DFT results

r2SCAN+rVV10 run on (101) surface of α-cristobalite SiO2 with 4.9 Q³ silanols/nm², band of the bend of OH bonded to Si (the higher in wavenumber of 2 such; one mode per cell) at the reacting site after the step O-HfCl3* + glycol → O-HfCl2(OCH2CH2OH)* + HCl (earlier: HfCl4 binds at O-H and loses Cl as HCl), slab model with a cell area of 1.6 nm² (remark: not checked against measurements; the product may have lower forms) finished: IIR per cell (E ⊥ surface) = 2.2 km/mol
transition-state theory with Eckart tunneling on PBE0-D3(BJ)//ωB97X-D3(BJ) run on the gas-phase ligand exchange CuI + SiCl4 → CuCl + SiCl3I (remark: not checked against measurements) finished: base-10 logarithm of the limiting high-pressure rate constant k∞ in cm³ molecule⁻¹ s⁻¹ at 100 °C = -19.3, base-10 logarithm of the limiting high-pressure rate constant k∞ in cm³ molecule⁻¹ s⁻¹ at 200 °C = -18.1, base-10 logarithm of the limiting high-pressure rate constant k∞ in cm³ molecule⁻¹ s⁻¹ at 300 °C = -17.3, base-10 logarithm of the limiting high-pressure rate constant k∞ in cm³ molecule⁻¹ s⁻¹ at 400 °C = -16.7
r2SCAN run on low-density amorphous InGaZnO4 (5.53 g/cm³), O atom (bonded to 3 Ga; 2.50 Å from the defect) at an O vacancy with one H 4.3 Å away (charge +1; as H on metal; the missing O was bonded to 3 Ga and 1 Zn; the metals nearest to the vacant site are Ga at 2.1 Å, Zn at 2.2 Å, Ga at 2.4 Å, Ga at 2.5 Å and Ga at 3.1 Å) (remark: not checked against measurements; a learned potential made the glass; the structure isn't a minimum in HSE06; without the cell's charged background, about 0.2 eV higher per unit of positive charge; with the core hole its sign may differ) finished: initial-state O 1s core-level binding energy shift relative to the O average in the defect-free film = 0.51 eV, change in the atom's initial-state O 1s binding energy on introducing the defect = 0.35 eV
r2SCAN run on added boron atom in amorphous W2N, in one cell, at the most stable site, with nearby atoms W 2.14, W 2.21, W 2.32, W 2.34, W 2.37, W 2.59, W 2.60 Å away (remark: a learned potential made the glass) finished: q_Bader(B) = -0.97 e, partial atomic volume Ω_B (rough estimate) = 4.1 Å^3, largest displacement magnitude among host atoms (on W) = 0.32 Å
harmonic transition-state theory on RPBE//rev-vdW-DF2 run on CH3CH2I* → CH3CHI* + H* on Mo(110) precovered with 5.3 I/nm², periodic surface cell of 1.12 square nanometres (remark: the layer rearranges into a higher form than its reference, and a lower one may exist; the barrier may be too high, as the path starts above the reactants' lowest state) finished: log10 of the reverse rate constant in s⁻¹ at 300 °C, per site at unit coverages = 7.4
RPBE//rev-vdW-DF2 run on cyclo[C(CH2CH3)CH2CH2CH2CH] surface species on rhodium (100) (remark: the same calculation in rev-vdW-DF2 missed its lab check) finished: adsorption energy (negative values indicate binding) = 0.18 eV, E_form using CH4 gas and H2 gas as references = 6.97 eV
r2SCAN molecular dynamics run on initially bare Cu(111), then modified (added H: 9.1 per nm²), recoil ejection of Cu from the surface, kick along the outward normal to the Cu atom, which has 9 Cu-Cu and 2 Cu-H bonds to the surface and lies 0.93 Å below the highest atom, 0.66 nm² cell at 0 K (remark: this method missed its lab check on differences between elements' cohesive energies; it probably has to squeeze past another atom; from the kinematics of one elastic head-on hit from behind, so not a sputtering threshold) finished: min. He ion impact energy for threshold recoil = 23.4 eV, min. Ne ion impact energy for threshold recoil = 7.12 eV, min. Ar ion impact energy for threshold recoil = 5.50 eV, min. Kr ion impact energy for threshold recoil = 5.31 eV, min. Xe ion impact energy for threshold recoil = 5.93 eV, minimum incident electron energy to transfer the threshold recoil energy = 134 keV
rev-vdW-DF2 run on aminated monoclinic HfO2(001), with 3.8 bridging NH2 and 3.8 bridging OH per nm², band of the O-H stretch of hydrogen-bonded OH bonded to three Hf (one mode per cell) at the reacting site after the step N-H* + HfCl4 → N-HfCl3* + HCl, 1.1 nm² cell (remark: such values missed their lab check in r2SCAN+rVV10; the product may have lower forms) finished: harmonic vibrational frequency = 3370 1/cm
r2SCAN-D4/SMD//B3LYP-D4 run on breaking of the Ta-O bond in a cluster model of Ta2O5, TaO(OH)2-OTaO(OH)2, on reaction with OH⁻ in the aqueous phase, no further explicit solvent waters, etchant at 1 M, hydrolysis pathway (remark: this method missed its lab check; the change with temperature is unreliable; rough, as its top isn't a saddle; the metal has fewer neighbors than in many solids, so may react far more easily than its film; the metal may hold too few waters; with so few waters the barrier may be far off; ωB97M-V's barriers on metals are below measured ones; forms with a further bridge, which can be much lower, were left out) finished: log10(k_Eyring/s⁻¹) per bond at 80 °C with 1 mol/L etchant = 3.6
HSE06 run on substitutional La on the Hf site in the TiN(001)/m-HfO2(010)/TiN(001) MIM stack, O-rich by 7.5 per nm², in the m-HfO2 dielectric, 10.8 Å from the terminating plane of the electrode at interface 2, first shell of 7 O, density per area 9.4×10¹³ cm⁻² (remark: one site in one model; far spins add noise; a hybrid's energy for a metal is a doubtful reference; not checked against measurements) finished: E_form at the electrode EF vs. dhcp La and hcp Hf = 1.72 eV
r2SCAN run on H_i near the Al2SiO5/GaN(0001) interface, z = 2.3 Å into the a-Al2SiO5 from interface 2, GaN N face (000-1) against amorphous Al2SiO5, coordination 2 O (q = +1) and 1 Al (q = -1) (remark: one site in one model; one charge is only metastable; the H stays a proton, with its electrons on the stack's own atoms; the same calculation in HSE06 missed its lab check) finished: Fermi level position above the GaN VBM where the stable charge state changes between +1 and 0 = 3.58 eV
rev-vdW-DF2 run on Rh3 adsorbed on clean wurtzite ZnO(10-10), putative global minimum, unreacted with the surface (remark: the same calculation in r2SCAN+rVV10 missed its lab check; the intact adatom is only metastable) finished: energy per atom to break the cluster up completely into isolated adatoms on the surface = 1.22 eV
r2SCAN+rVV10 run on otherwise H-saturated Si(111), reaction I* + H* → HI(g) (recombinative desorption) at two neighbouring top atoms (Si-I and Ge-H), 1.15 nm² simulation cell (remark: not checked against measurements) finished: reaction energy with products at infinite separation = 3.05 eV
r2SCAN run on substitutional H on an O site in amorphous indium niobium oxide (In/Nb = 5/1), Nb-bound H in charge state -1, bond length 1.82 Å, min. H···O separation 2.31 Å (remark: a learned potential made the glass; this method's wavenumbers just missed their lab check) finished: ω_max of H (harmonic) = 1483 1/cm, net Bader charge of H = -0.43 e
harmonic transition-state theory on RPBE//rev-vdW-DF2 run on reaction Ru(C6H6)(chd)* + O* → Ru(C6H6)* + cyclo[CH(O)CH2CH2CHCHCH]* on Ru(10-11), chd: 1,3-cyclohexadiene (remark: the path may rise further; only an estimate, as no saddle converged) finished: log₁₀(k1/s⁻¹), forward step, per site with θ = 1 for each adsorbed reactant, T = 200 °C = -5.0, log₁₀(k1/s⁻¹), forward step, per site with θ = 1 for each adsorbed reactant, T = 300 °C = -1.7, log₁₀(k1/s⁻¹), forward step, per site with θ = 1 for each adsorbed reactant, T = 400 °C = 0.5
PBEsol ΔSCF on HSE06 geometries run on SiO2/Si0.5Ge0.5(001) stack with the Si0.5Ge0.5 coherently strained to silicon, Si atom (bonded to 1 H at 1.48 Å, 2 O at 1.62 to 1.64 Å and 1 Si at 2.30 Å; bonded to the added H; at the interface) at interstitial H (charge -1; 1.0 Å into the amorphous SiO2 from the interface) in a stack (remark: atoms' shifts narrowly missed their lab check; one small model of the interface; the alloy is an ordered stand-in; includes a wider rearrangement of the stack; atoms move off their sites; the frozen core made Si's shifts 12% too large in test molecules) finished: defect-induced shift in the Si 2p binding energy of the same atom = -0.68 eV, initial-state part of the defect-induced Si 2p BE shift (same atom, with vs. without the defect) = -0.62 eV, core-hole screening contribution to the Si 2p shift with respect to the same atom in the absence of the defect = -0.06 eV
HISS run on interstitial H near the interface of nitrided SiO2 on Si0.75Ge0.25(110) strained to Si, 0.5 Å from interface 1 in a-SiO2, bonded to 1 N for q = +1 and to 1 Si for q = -1 (remark: one site in one model; the H stays a proton, with its electrons on the stack's own atoms; the same calculation in HSE06 missed its lab check) finished: U_eff = E(q+1) + E(q−1) − 2E(q) at q = 0 = -0.67 eV
r2SCAN run on ordered Ga0.875Al0.125As in #216, substitutional Rh impurity at the Al site (RhAl), ordered phase of the alloy finished: Q_Bader(Rh), q = +2 = -0.05 e, Q_Bader(Rh), q = +1 = -0.05 e, Q_Bader(Rh), q = -2 = -0.16 e
ωB97X-D3(BJ) run on product-side complex on the gas-phase ligand-exchange pathway from InH2Cl + AlH3 to InH3 + AlH2Cl, spin singlet finished: In-Cl bond length (bond that breaks during the reaction) = 4.09 Å, Mayer bond order for the indium–chlorine bond that undergoes cleavage in the reaction = 0.00, Al-H bond length (bond that breaks during the reaction) = 3.72 Å, Mayer bond order for the aluminum–hydrogen bond that undergoes cleavage in the reaction = 0.00, r_In–H (bond formed during the reaction) = 1.70 Å, Mayer bond order (MBO) of the In–H bond created during the reaction = 0.96
HSE06+rVV10 on r2SCAN+rVV10 geometries run on single Y atom on suspended single-layer 1H-MoTe2 with one V_Te in the top face (remark: not checked against measurements; from below, a trap on the path costs more to leave; the highest hop lies on one face, not in the crossing) finished: penetration barrier from above, relative to the landing site = 4.42 eV, activation energy for passing through the sheet from below, starting from the landing site = 1.07 eV
ωB97M-V/SMD//B3LYP-D4 run on fifth transition state in the aqueous cleavage of the Si-O bond of SiF3-OAl(OH)2(H2O) (a cluster model of a silicate of Al) by H3PO4, 3 further explicit waters, etchant at 1 mol/L, associative path; at this point: Si-O breaks and H transfer finished: Si-O Wiberg bond order (bond to the leaving group) = 0.06, IAO atomic charge at the Si centre = 1.99 e, leaving-oxygen IAO charge = -0.80 e
r2SCAN ΔSCF on r2SCAN+rVV10 geometries run on amorphous Si2N2O surface with NH2, OH and NH densities of 1.7, 3.4 and 3.4 nm⁻², respectively, surface Si atom (bonded to 2 O and N, and to O of the adsorbate; 1.7 Å below the adsorbate-free surface's top heavy atom) beside reacted O3 (split into O2 (on Si) and H2NO (with NH2 from the slab, with no bond to the surface)), surface concentration Γ = 0.85 nm⁻² (remark: its lab check passed, but had no case like this; one small patch, and a learned potential made the glass; the surface is metastable, as it has a lower form; other products may be lower) finished: Si 2p3/2 core-level binding energy (CLBE, from the surface's pre-adsorption vacuum level, aligned to one measured peak) = 107.32 eV, Si 2p3/2 BE shift from the substrate signal = 0.66 eV, initial-state Si 2p3/2 chemical shift referenced to the substrate signal = 0.40 eV, final-state (screening) contribution to the Si 2p3/2 binding energy shift from the substrate line = 0.26 eV
LAK on r2SCAN geometries run on amorphous Ga-Zn oxide (Ga:Zn = 1:1), Ga atom (bonded to 4 O; 2.77 Å from the defect) at interstitial H (charge -1; as a hydroxyl; nearest metals Zn at 2.3 Å, Zn at 2.5 Å, Zn at 2.6 Å, Zn at 2.6 Å and Ga at 2.8 Å) (remark: such values missed their lab check; a learned potential made the glass; metals trap two of the electrons; the sign means little, as η is near 1) finished: C_Q(⁷¹Ga) = -8.3 MHz
DD-PBE0 on HSE06 geometries run on wurtzite aluminium nitride, substitutional Zn impurity at the Al site neighboring a substitutional Zn impurity at the Al site (ZnAl–ZnAl), charge +1, spin 3/2, about Cs symmetry, nucleus: Zn with 4 N at 1.93 to 2.17 Å, part of the defect, 2.17 Å from the atom with the most spin, mean of 2 alike (remark: the isotropic part lacks core polarization) finished: ⁶⁷Zn Fermi contact parameter a = -36.4 MHz, Zn-67 anisotropic HFCC A_dip (A∥ = A_iso + 2A_dip) = -2.00 MHz
r2SCAN run on P21/c ZrO2 with 3.12% of the cations replaced by Ga and 3.12% by V, fully relaxed, single Zr30GaVO64 SQS (remark: not checked against measurements) finished: shortest edge length of the pseudo-cubic unit cell = 5.145 Å, intermediate pseudo-cubic cell parameter = 5.173 Å, length of the longest pseudocubic cell edge = 5.360 Å
ωB97M-V/SMD//B3LYP-D4 run on third intermediate in the aqueous cleavage of the Si-N bond of Si(NH2)3-NH2 (a cluster model of silicon nitride) by F⁻, 3 further explicit waters, etchant at 1 mol/L, associative path; at this point: adduct finished: Si-N Wiberg bond order (bond to the leaving group) = 0.41, IAO atomic charge at the Si centre = 1.76 e, leaving-nitrogen IAO charge = -0.79 e, Wiberg bond order of the new Si–F bond = 0.47
PBEsol run on a-Ta36Al24C40, melted and then quenched (remark: some light atoms bonded to each other; a learned potential made the glass) finished: mass per unit volume = 9.94 g/cm^3
r2SCAN run on MgO (magnesium monoxide) in #225, vacant Mg site neighboring a substitutional Ga impurity at the Mg site (VMg–GaMg), in the q = -1 charge state finished: net atomic charge from Bader analysis for one Mg atom 4.3 Å from the center of the defect = 1.67 e, q_Bader(Mg) averaged over 2 atoms 4.5 Å from the defect center = 1.67 e, q_Bader(Mg) averaged over 2 atoms 5.3 Å from the defect center = 1.67 e
LDA run on wurtzite ZnS with 16.7% Mg on the cation sublattice, fully relaxed, single Zn40Mg8S48 SQS (remark: not checked against measurements) finished: unit-cell edge length a = 3.777 Å, c lattice parameter = 6.187 Å
HSE06 run on ordered Ga0.25Al0.75P in #215, substitutional Br impurity at the P site (BrP), ordered phase of the alloy (remark: a further charge may be stable) finished: highest stable charge q = 2 e, lowest charge state that is stable = 0.00 e
rev-vdW-DF2 run on SiF3(ads) → SiF2(ads) + F(ads) on CoSi2(110) with mixed Co/Si termination (remark: this method missed its lab check) finished: Ea from the adsorbed reactant = 0.50 eV
HISS run on zinc-blende ZnS in F-43m, Au on Zn's site, net spin 2 μB at charge +1 and 1 μB at charge 0 (remark: such values missed their lab check) finished: Franck–Condon shift dFC in charge state +1, from the geometry of charge state 0 = 0.28 eV, S (q = +1, from the q = 0 geometry) = 12, energy of the effective phonon mode at charge +1, 1D configuration coordinate for the +1/0 transition = 19 meV, Franck–Condon shift dFC in charge state 0, from the geometry of charge state +1 = 0.31 eV, S (q = 0, from the q = +1 geometry) = 12, energy of the effective phonon mode at charge 0, 1D configuration coordinate for the +1/0 transition = 21 meV